Simulation summary

transition-state theory on rev-vdW-DF2//r2SCAN+rVV10 run on pristine W(110), reaction [C6H13S]* + Mo(CO)6 → [C6H13S]Mo(CO)5* + CO at a full inhibitor layer of hexanethiol (bound by HexSH → C6H13S* + ½ H2; 6.1 per nm²), 10 Pa gas pressure, 1.48 nm² cell (remark: not checked against measurements; a higher saddle may lie on the way; from a constrained structure, not a true saddle; the top may be a constrained point on the way into the layer; with estimated vibrations) finished: Arrhenius activation energy of the reaction from the adsorbed state (250 °C) = 2.73 eV, log10 of the rate constant of the reaction from the adsorbed state in s⁻¹ (250 °C) = -16.4, log10 of the reverse rate constant in s⁻¹ (250 °C) = 7.9, log10 of the reaction probability per collision (250 °C) = -32.0
transition-state theory on HSE06-D3(BJ)//r2SCAN+rVV10 run on β-Si3N4(0001) with 6.0 OH and 6.0 NH per nm², reaction O-H* + RuCp2 → O-Ru(C5H5)* + CpH (RuCp2 = bis(cyclopentadienyl)ruthenium), 1.50 nm² cell, gas at 10 Pa (remark: r2SCAN+rVV10 missed its lab check on sticking probabilities; the slab has a lower form) finished: Arrhenius activation energy of the reaction from the adsorbed state (250 °C) = 1.97 eV, log10 of the rate constant of the reaction from the adsorbed state in s⁻¹ (250 °C) = -6.4, log10 of the reverse rate constant in s⁻¹ (250 °C) = 7.9, log10 of the reaction probability per collision (250 °C) = -19.1
transition-state theory on rev-vdW-DF2//r2SCAN+rVV10 run on bare Cu(111), reaction tBuCOOH → O2CtBu* + H* (by O-H scission; tBuCOOH = pivalic acid), 0.88 nm² cell, gas at 10 Pa (remark: this method missed its lab check on sticking probabilities) finished: Arrhenius activation energy of the reaction from the adsorbed state (250 °C) = 0.54 eV, log10 of the rate constant of the reaction from the adsorbed state in s⁻¹ (250 °C) = 7.7, log10 of the reverse rate constant in s⁻¹ (250 °C) = 4.6, log10 of the reaction probability per collision (250 °C) = -4.3
transition-state theory on HSE06-D3(BJ)//r2SCAN+rVV10 run on a-Al2O3 (7.2 OH/nm²), reaction OH* + aniline → NHPh* + H2O, 10 Pa gas pressure, 1.11 nm² cell (remark: r2SCAN+rVV10 missed its lab check on sticking probabilities; one patch of a glass that a learned potential made; the slab has a lower form) finished: Arrhenius activation energy of the reaction from the adsorbed state (250 °C) = 1.47 eV, log10 of the rate constant of the reaction from the adsorbed state in s⁻¹ (250 °C) = -1.6, log10 of the reverse rate constant in s⁻¹ (250 °C) = 7.7, log10 of the reaction probability per collision (250 °C) = -6.4
transition-state theory on optB88-vdW//r2SCAN+rVV10 run on bare Mo(110), reaction HfCp(OMe)3 → C8H13HfO3* + H* (by C-H scission; HfCp(OMe)3 = (cyclopentadienyl)trimethoxohafnium), 1.12 nm² cell, gas at 10 Pa (remark: r2SCAN+rVV10 missed its lab check on sticking probabilities) finished: Arrhenius activation energy of the reaction from the adsorbed state (250 °C) = 0.44 eV, log10 of the rate constant of the reaction from the adsorbed state in s⁻¹ (250 °C) = 8.2, log10 of the reverse rate constant in s⁻¹ (250 °C) = 5.4, log10 of the reaction probability per collision (250 °C) = 0.0
transition-state theory on ωB97M-V//r2SCAN+rVV10 run on amorphous SiO2 with 4.1 OH per nm², reaction O-H* + Mo(cht)(CO)3 → O-Mo(CO)3(cht·H)* (Mo(cht)(CO)3 = tricarbonyl(cycloheptatriene)molybdenum) at a full inhibitor layer of acetic acid (bound by AcOH + OH* → C2H3O2* + H2O; 3.4 per nm²), less one molecule per cell,, 1.45 nm² cell, gas at 10 Pa (remark: not checked against measurements; one patch of a glass that a learned potential made; the slab has a lower form; with estimated vibrations) finished: Arrhenius activation energy of the reaction from the adsorbed state (250 °C) = 1.37 eV, log10 of the rate constant of the reaction from the adsorbed state in s⁻¹ (250 °C) = -1.6, log10 of the reverse rate constant in s⁻¹ (250 °C) = 1.6, log10 of the forward rate per site in s⁻¹, ignoring the reverse reaction (250 °C) = -8.5
transition-state theory on rev-vdW-DF2//r2SCAN+rVV10 run on bare TiN(100), reaction [C2H6N]* + Ru(EtCp)(dmpd) → dmpd* + [C2H6N]Ru(EtCp) (Ru(EtCp)(dmpd) = (2,4-dimethylpentadienyl)(ethylcyclopentadienyl)ruthenium) at a full inhibitor layer of bis(dimethylamino)dimethylsilane (bound by SiMe2(NMe2)2 → SiC4H12N* + C2H6N*; 1.1 per nm²), 1.78 nm² cell, gas at 10 Pa (remark: not checked against measurements; a higher saddle may lie on the way; a structure isn't fully relaxed; an upper limit; from a constrained structure, not a true saddle; its electronic state is in doubt; the true top may be higher; with estimated vibrations) finished: Arrhenius activation energy of the reaction from the adsorbed state (250 °C) = 3.89 eV, log10 of the rate constant of the reaction from the adsorbed state in s⁻¹ (250 °C) = -23.9
transition-state theory on ωB97M-V//r2SCAN+rVV10 run on a-HfO2 (6.7 OH/nm²), reaction C2H5O* + H2O → EtOH + OH* at a full inhibitor layer of ethanol (bound by EtOH + OH* → C2H5O* + H2O; 5.9 per nm²), 10 Pa gas pressure, 1.19 nm² cell (remark: r2SCAN+rVV10 missed its lab check on layers' densities and losses; one patch of a glass that a learned potential made; the reference surface relaxed to a lower form) finished: Arrhenius activation energy of the reaction from the adsorbed state (250 °C) = 0.72 eV, log10 of the rate constant of the reaction from the adsorbed state in s⁻¹ (250 °C) = 6.0, log10 of the reverse rate constant in s⁻¹ (250 °C) = 11.2, Arrhenius activation energy of desorption of the gaseous product (250 °C) = 0.64 eV, log10 of the rate constant of desorption of the gaseous product in s⁻¹ (250 °C) = 11.3, log10 of the reaction probability per collision (250 °C) = -1.0
transition-state theory on r2SCAN+rVV10 run on pristine Ru(0001), reaction Ru(EtCp)2 → C14H17Ru* + H* (by C-H scission; Ru(EtCp)2 = bis(ethylcyclopentadienyl)ruthenium) at a full inhibitor layer of bis(dimethylamino)dimethylsilane (bound by SiMe2(NMe2)2 → SiC6H17N2* + ½ H2; 1.9 per nm²), 10 Pa gas pressure, 1.57 nm² cell (remark: not checked against measurements; an unconfirmed saddle; the inhibitors move aside, over an unknown barrier; with estimated vibrations) finished: Arrhenius activation energy of the reaction from the adsorbed state (250 °C) = 0.63 eV, log10 of the prefactor of the reaction from the adsorbed state in s⁻¹ (250 °C) = 12.8, log10 of the rate constant of the reaction from the adsorbed state in s⁻¹ (250 °C) = 6.8, log10 of the reverse rate constant in s⁻¹ (250 °C) = 7.8, log10 of the reaction probability per collision (250 °C) = -5.0
transition-state theory on optB88-vdW//r2SCAN+rVV10 run on amorphous TiO2 with 4.1 OH per nm², reaction O-H* + RuCpEt(CO)2 → O-Ru(C5H5)(CO)2* + C2H6 (RuCpEt(CO)2 = dicarbonyl(cyclopentadienyl)(ethyl)ruthenium), 1.46 nm² cell, gas at 10 Pa (remark: r2SCAN+rVV10 missed its lab check on sticking probabilities; one patch of a glass that a learned potential made) finished: Arrhenius activation energy of the reaction from the adsorbed state (250 °C) = 0.96 eV, log10 of the rate constant of the reaction from the adsorbed state in s⁻¹ (250 °C) = 3.3, log10 of the reverse rate constant in s⁻¹ (250 °C) = -2.3, log10 of the reaction probability per collision (250 °C) = -4.6